Computed values

Q: What does r2SCAN give for In4AlP3Sb2 in Imm2, #44?
A: The mean Al–neighbor distance (4 nearest neighbors) is 2.435 Å.

Task: estimate the PBEsol result for GaAl2Pt3Zr3 in Amm2, #38.
Answer: mean Al–neighbor distance (4 nearest neighbors) 2.601 Å

Task: estimate the r2SCAN+D3(BJ) result for AlGa2Se3 in P-1.
Answer: mean Al–neighbor distance (4 nearest neighbors) 2.434 Å

Q: What does r2SCAN+D3(BJ) give for Al2In2SSe3 in Pm, #6?
A: The mean Al–neighbor distance (4 nearest neighbors) is 2.450 Å.

Q: What does r2SCAN give for InAl5P2As3Sb in Pmm2, #25?
A: The mean Al–neighbor distance (4 nearest neighbors) is 2.479 Å.

Task: estimate the r2SCAN result for AlV3O6 in Cm.
Answer: mean Al–neighbor distance (4 nearest neighbors) 1.897 Å and mean V–neighbor distance (4 nearest neighbors) 1.960 Å

Q: What does r2SCAN give for Ga2AlCd3As3Se3 in Cm, #8?
A: The mean Al–neighbor distance (4 nearest neighbors) is 2.470 Å and the mean Ga–neighbor distance (4 nearest neighbors) is 2.481 Å.

Task: estimate the r2SCAN result for AlInSe3 in Cc, #9.
Answer: mean Al–neighbor distance (4 nearest neighbors) 2.413 Å

Q: What does HSE06 give for GaAl3In2P4As2 in C2, #5?
A: The mean Al–neighbor distance (4 nearest neighbors) is 2.414 Å and the mean Ga–neighbor distance (4 nearest neighbors) is 2.401 Å.

Task: estimate the r2SCAN result for Al5InPAs5 in Cm, #8.
Answer: mean Al–neighbor distance (4 nearest neighbors) 2.454 Å